DFT results

Ca single atom + 21.8° 5/7 tilt GB (N-N bonds) in free-standing h-BN monolayer, adsorbed from below by r2SCAN+rVV10 -> net Bader charge of Ca 1.49 e, atomic moment of calcium by Hirshfeld analysis 0.00 Bohr magnetons, total spin magnetic moment 0 Bohr magnetons, shortest Ca–N interatomic distance 2.12 Å, shortest Ca–B interatomic distance 2.74 Å
W [No. 229], Ca solute atom at an W lattice site, coherent TB on (112), by r2SCAN meta-GGA -> Bader charge of Ca at the site nearest the fault plane 1.10 e, d_NN(Ca), site closest to fault plane 2.828 Å, QTAIM charge of Ca at a site remote from the fault 1.07 e, nearest-neighbor distance of Ca far from the fault 2.809 Å, relaxation volume far from the fault 5.2 Å^3